Computed values

LuIn3 [Pm-3m] by DFT-PBEsol (remark: doubtful) -> DOS within ~0.2 eV of EF 0.416 states/eV per atom
Nb4AsP3 [C2] by DFT-PBEsol (remark: doubtful) -> DOS within ~0.2 eV of EF 0.113 states/eV per atom
MoReS4 [P-6m2], at 1 GPa by PBE+D3(BJ) -> DOS within ~0.2 eV of EF 0.548 states/eV per atom
indium monotelluride [Fm-3m], -2.4% biaxial strain in the (001) plane by DFT-PBEsol -> DOS within ~0.2 eV of EF 0.408 states/eV per atom, mean Fermi velocity ⟨vF⟩ 10.40 10⁵ m/s, strain energy per atom 11.45 meV/atom, mean in-plane stress σ∥ (positive = tensile) -2.631 GPa